## W at the Hf site near the interface of a-HfO2 on ML WSe2, 1.8 Å into the amorphous HfO2 from interface 1, at a site bonded to 5 O, Fermi level at the VBM of monolayer WSe2, against bcc W and hcp Hf
HISS results
remark: one site in one model; includes a wider rearrangement of the stack; not converged with the cell's size; a hybrid's energy for a metal is a doubtful reference; not checked against measurements
formation energy, charge state -1: 7.89 eV
formation energy, charge state -2: 9.76 eV

## alpha-quartz SiO2 in P3221, C on Si's site next to interstitial K, charge 0, spin 1/2, about C1 symmetry, nucleus: K with 7 O at 2.35 to 2.80 Å and 1 C at 3.04 Å, part of the defect, 3.04 Å from the atom with the most spin
r2SCAN on HSE06 geometries results
remark: the isotropic part lacks core polarization
A_iso(³⁹K): 3.96 MHz
anisotropic ³⁹K hyperfine constant b (A∥ = a + 2b): 0.23 MHz

## gaseous Cr(CO)4(PMe3), name: tetracarbonyl(trimethylphosphine)chromium
PBE0-D3(BJ)//ωB97X-D3(BJ) results
remark: not checked against measurements
adiabatic electron affinity: 1.59 eV
negative-ion vertical detachment energy: 1.99 eV

## zircon-type hafnium silicate, substitutional F on the O site adjacent to Si on the Hf site, charge 0, spin 1/2, about C1 symmetry, nucleus: Si with 3 O at 1.70 to 1.75 Å, part of the defect and with the most spin
HSE06 results
remark: the isotropic part lacks core polarization
isotropic HFCC of ²⁹Si: -2367 MHz
²⁹Si anisotropic HFCC A_aniso (A∥ = A_iso + 2A_aniso): -54.3 MHz